First-principles data

## monoclinic AlGa2Cu8 (C2/m, No. 12)
r2SCAN results
dNN(Cu–Ga): 2.50 Å
dNN(Cu–Al): 2.55 Å
NN Cu–Cu separation: 2.55 Å

## MnTi2O5 (Cmcm)
r²SCAN+U results
dNN(Ti–O): 1.81 Å
dNN(Mn–O): 2.04 Å

## PrCl2F (P63/mmc)
r²SCAN+rVV10 results
dNN(Pr–F): 2.37 Å
dNN(Pr–Cl): 2.96 Å

## trigonal FeLaTeO6 (P-31c, No. 163)
r²SCAN+U results
dNN(Te–O): 1.93 Å
dNN(Fe–O): 2.03 Å
dNN(La–O): 2.46 Å

## monoclinic Ca2TeO5 (C2/c, No. 15)
r2SCAN results
dNN(Te–O): 1.88 Å
dNN(Ca–O): 2.28 Å

## YSc(BO3)2 (R-3)
r2SCAN results
dNN(B–O): 1.38 Å
dNN(Sc–O): 2.12 Å
dNN(Y–O): 2.29 Å

## trigonal NbLi2F6 (P-31m, No. 162)
r2SCAN results
dNN(Nb–F): 1.99 Å
dNN(Li–F): 2.00 Å

## α-RuP4
r2SCAN results
NN P–P separation: 2.18 Å
dNN(Ru–P): 2.37 Å

## LaAuOSe (Cmme)
r2SCAN results
dNN(La–O): 2.40 Å
dNN(Au–Se): 2.49 Å

## Ba2CdAs2 (Cmc21)
r²SCAN+rVV10 results
dNN(Cd–As): 2.74 Å
dNN(Ba–As): 3.19 Å

## rhombohedral Sn3PO4F3 (R3, No. 146)
r2SCAN results
dNN(P–O): 1.54 Å
dNN(Sn–F): 2.08 Å

## BaSrSiS4 (P21/m)
r²SCAN+rVV10 results
dNN(Si–S): 2.12 Å
dNN(Sr–S): 2.97 Å
dNN(Ba–S): 3.19 Å

## cubic Mo4GaS8
r2SCAN results
dNN(Ga–S): 2.29 Å
dNN(Mo–S): 2.34 Å

## ZnSnP2 (P-4m2)
r2SCAN results
dNN(Zn–P): 2.38 Å
dNN(Sn–P): 2.52 Å

## BaHCl (P4/nmm)
r2SCAN results
dNN(Ba–H): 2.66 Å
dNN(Ba–Cl): 3.23 Å

## tetragonal CuZrSiP (P4/nmm, No. 129)
r2SCAN results
dNN(Cu–P): 2.40 Å
NN Si–Si separation: 2.53 Å
dNN(Zr–P): 2.71 Å

## chalcopyrite SnZnSb2
r²SCAN+rVV10 results
dNN(Zn–Sb): 2.63 Å
dNN(Sn–Sb): 2.82 Å

## monoclinic SnCdAg2Se2S2 (C2, No. 5)
r²SCAN+rVV10 results
dNN(Sn–S): 2.43 Å
dNN(Ag–S): 2.50 Å
dNN(Sn–Se): 2.55 Å
dNN(Cd–S): 2.56 Å

## rhombohedral TlAsF6 (R-3, No. 148)
r2SCAN results
dNN(As–F): 1.74 Å
dNN(Tl–F): 2.97 Å

## IrAl3 (P63/mmc)
r2SCAN results
dNN(Ir–Al): 2.47 Å

## hexagonal GaSr6N5 (P6_3/mcm, No. 193)
r2SCAN results
dNN(Ga–N): 1.89 Å
dNN(Sr–N): 2.59 Å

## Zr2CS MAX phase (P6_3/mmc, No. 194)
r2SCAN results
dNN(Zr–C): 2.33 Å
dNN(Zr–S): 2.69 Å

## cubic V4SiSe4S4 (F-43m, No. 216)
r2SCAN results
dNN(V–S): 2.30 Å
dNN(Si–Se): 2.31 Å

## I2O5 (P21/c)
r²SCAN+rVV10 results
dNN(I–O): 1.78 Å

## BiInGeO5 (C2/c)
r2SCAN results
dNN(Ge–O): 1.75 Å
dNN(In–O): 2.03 Å
dNN(Bi–O): 2.11 Å

## Be2TeSe (P-4m2)
r2SCAN results
dNN(Be–Se): 2.28 Å
dNN(Be–Te): 2.41 Å

## monoclinic Na3BN2 (P2_1/c, No. 14)
r2SCAN results
dNN(B–N): 1.35 Å
dNN(Na–N): 2.39 Å

## rhombohedral Pd2KO3 (R-3m, No. 166)
r2SCAN results
dNN(Pd–O): 2.03 Å
dNN(K–O): 2.66 Å

## Ca2ZrS4 (Pbam)
r2SCAN results
dNN(Zr–S): 2.54 Å
dNN(Ca–S): 2.79 Å

## Li3NbO4 (Pmn21)
r2SCAN results
dNN(Nb–O): 1.85 Å
dNN(Li–O): 1.95 Å

## tetragonal MgC2 (P4_2/mnm, No. 136)
r2SCAN results
NN C–C separation: 1.25 Å
dNN(Mg–C): 2.16 Å

## orthorhombic RuOCl2 (Immm, No. 71)
r²SCAN+rVV10 results
dNN(Ru–O): 1.83 Å
dNN(Ru–Cl): 2.39 Å